First-principles data

According to r²SCAN with spin–orbit coupling, Tl3TeCl7 in Cm has a hole-band spin splitting of 0.00 meV and a spin-splitting energy ΔE (CB) of 0.00 meV.
At the r²SCAN with spin–orbit coupling level, triclinic C₁₅H₁₇N₃O₃S in P-1 shows a hole-band spin splitting of 0.00 meV, a linear spin-splitting coefficient for holes of 0.00 eV Å, a spin-splitting energy ΔE (CB) of 0.00 meV and a conduction-band spin-splitting coefficient α of 0.00 eV Å.
According to r²SCAN with spin–orbit coupling, AgAlGeSe4 in I-4 has a hole-band spin splitting of 29 meV and a spin-splitting energy ΔE (CB) of 0.00 meV.
According to r²SCAN with spin–orbit coupling, orthorhombic Tl₂CdBr₄ in Pbam has a hole-band spin splitting of 0.00 meV, a linear spin-splitting coefficient for holes of 0.00 eV Å, a spin-splitting energy ΔE (CB) of 0.00 meV and a conduction-band spin-splitting coefficient α of 0.00 eV Å.